{"compound": "BiCuO2", "space_group": "P21/m", "system": "(11-2) surface, ending in BiO over CuO, from the bulk band edges", "method": "r2SCAN+rVV10", "conduction band minimum below the vacuum level [eV]": 3.57}
{"compound": "CaZrO3", "space_group": "R-3", "system": "(0001) surface, ending in Ca over 3 O, from the bulk band edges", "method": "HSE06", "conduction band minimum below the vacuum level [eV]": -1.37}
{"compound": "Zn2SnSe4", "space_group": "I-42m", "system": "(100) surface, ending in 2 Se over Zn2Sn, from the bulk band edges", "method": "HSE06", "conduction band minimum below the vacuum level [eV]": 4.70}
{"compound": "monoclinic GaAgSeS", "space_group": "Cc, #9", "system": "(010) slab, S-terminated, with Ga beneath, from the bulk band edges", "method": "r2SCAN", "conduction band minimum below the vacuum level [eV]": 4.66}
{"compound": "MgB2C2", "space_group": "Pnnm", "system": "(110) surface, ending in B over C and B, from the bulk band edges", "method": "HSE06", "conduction band minimum below the vacuum level [eV]": 1.87}
{"compound": "SeS", "space_group": "Fddd", "system": "(001) surface, ending in Se over 2 S, from the bulk band edges", "method": "HSE06", "conduction band minimum below the vacuum level [eV]": 3.47}
{"compound": "tetragonal CoCaN", "space_group": "P4_2/mmc, #131", "system": "(100) slab, Co2N-terminated, with Ca2N beneath, from the bulk band edges", "method": "r2SCAN", "conduction band minimum below the vacuum level [eV]": 4.31}
{"compound": "Al4SiO8", "space_group": "C2/m", "system": "(20-1) surface, ending in O over Al, from the bulk band edges", "method": "HSE06", "conduction band minimum below the vacuum level [eV]": 3.73}
{"compound": "monoclinic Cr2Ag2GeS6", "space_group": "C2/m, #12", "system": "(010) slab, AgCr-terminated, with 2 S beneath, from the bulk band edges", "method": "HSE06", "conduction band minimum below the vacuum level [eV]": 4.19}
{"compound": "cubic ordered In0.75Ga0.25P", "space_group": "P-43m, #215", "system": "(100) slab, terminated by half a plane of In, with 2 P beneath, from the bulk band edges", "method": "r2SCAN", "conduction band minimum below the vacuum level [eV]": 3.63}
{"compound": "orthorhombic Sc2SrO4", "space_group": "Cmcm, #63", "system": "(100) slab, Sc2SrO4-terminated, with Sc2SrO4 beneath, from the bulk band edges", "method": "r2SCAN", "conduction band minimum below the vacuum level [eV]": 2.08}
{"compound": "Ga3Cl7", "space_group": "Pna21", "system": "(100) surface, ending in half a plane of Cl over Cl, from the bulk band edges", "method": "HSE06", "conduction band minimum below the vacuum level [eV]": 2.67}
{"compound": "tetragonal Rb2TeI6", "system": "(101) slab, I-terminated, with RbI beneath, from the bulk band edges", "method": "r2SCAN+rVV10", "conduction band minimum below the vacuum level [eV]": 4.23}
{"compound": "tetragonal BeH4P2O4", "space_group": "P4_12_12, #92", "system": "(001) slab, H-terminated, with P beneath, from the bulk band edges", "method": "HSE06", "conduction band minimum below the vacuum level [eV]": -0.32}
{"compound": "tetragonal Ga2FeSe4", "space_group": "P-42m, #111", "system": "(001) slab, terminated by half a plane of Fe, with 2 Se beneath, from the bulk band edges", "method": "r2SCAN", "conduction band minimum below the vacuum level [eV]": 5.10}
{"compound": "monoclinic C2H6CdO6", "space_group": "P2_1/c, #14", "system": "(100) slab, H-terminated, with O and H beneath, from the bulk band edges", "method": "HSE06", "conduction band minimum below the vacuum level [eV]": 0.97}
{"compound": "beta-Si3N4", "space_group": "P6_3/m, #176", "system": "(11-20) slab, terminated by half a plane of N, with Si beneath, from the bulk band edges", "method": "HSE06", "conduction band minimum below the vacuum level [eV]": 0.87, "measured": "Si3N4 (amorphous): electron affinity 2.1 eV"}
{"compound": "hexagonal Na3P", "system": "(0001) slab, Na-terminated, with NaP beneath, from the bulk band edges", "method": "r2SCAN", "conduction band minimum below the vacuum level [eV]": 1.76}
{"compound": "tetragonal Mg2SmH7", "space_group": "P4_12_12, #92", "system": "(001) slab, H-terminated, with half a plane of H, Mg and SmH3 beneath, from the bulk band edges", "method": "r2SCAN", "remark": "4f levels left out", "conduction band minimum below the vacuum level [eV]": 3.20}
{"compound": "monoclinic Y2GeO5", "space_group": "C2/c, #15", "system": "(10-1) slab, O-terminated, with O and Y beneath, from the bulk band edges", "method": "HSE06", "conduction band minimum below the vacuum level [eV]": 2.24}
{"compound": "arsenopyrite (FeAsS)", "system": "(100) slab, S-terminated, with Fe beneath, from the bulk band edges", "method": "r2SCAN", "conduction band minimum below the vacuum level [eV]": 4.90}
{"compound": "trigonal WScBiO6", "space_group": "P-31c, #163", "system": "(10-10) slab, terminated by Sc (out of ScW), with 2 O, 2 O, W (out of ScW) and 2 O beneath, from the bulk band edges", "method": "HSE06", "conduction band minimum below the vacuum level [eV]": 2.55}
{"compound": "monoclinic ordered Ge0.3125Si0.6875", "space_group": "Cm, #8", "system": "(001) slab, terminated by half a plane of Ge, with Si, Si, Ge, Si, Si, Si, Si, Si and Si beneath, from the bulk band edges", "method": "HSE06", "conduction band minimum below the vacuum level [eV]": 3.96}
{"compound": "orthorhombic WNa5O4N", "space_group": "Cmc2_1, #36", "system": "(110) slab, NaO-terminated, with NaO and NaWO beneath, from the bulk band edges", "method": "HSE06", "conduction band minimum below the vacuum level [eV]": 0.66}